DFT results

We ran r2SCAN on the N_O substitutional defect near the amorphous SiO₂–amorphous InGaZnO₄ interface, model 2 (3.5 Å from interface 1 on the amorphous InGaZnO₄ side) (remark: one site in one model; shallow levels aren't counted) and found that its stable charge with the Fermi level at the VBM of amorphous InGaZnO4 is 1 e and its stable charge with the Fermi level at the CBM of amorphous InGaZnO4 is -1 e.
When an O vacancy with 2 N in place of 2 O beside it near the interface of amorphous Al₂O₃ on amorphous InGaZnO₄ (6.4 Å from interface 1 on the amorphous InGaZnO₄ side) is calculated with HSE06 (remark: one site in one model; shallow levels aren't counted; includes a wider rearrangement of the stack), the stable charge with the Fermi level at the VBM of amorphous InGaZnO4 is 4 e and the stable charge with the Fermi level at the CBM of amorphous InGaZnO4 is 0.00 e.
When vacant O site near the boundary between non-crystalline HfO₂ and non-crystalline InGaZnO₄ (5.2 Å from interface 2 in a-InGaZnO₄, coordinated by 1 Ga and 2 In) is calculated with HISS (remark: one site in one model; shallow levels aren't counted; includes a wider rearrangement of the stack; a lower structure may be missing), the stable charge with the Fermi level at the VBM of amorphous InGaZnO4 is 2 e and the stable charge with the Fermi level at the CBM of amorphous InGaZnO4 is 0.00 e.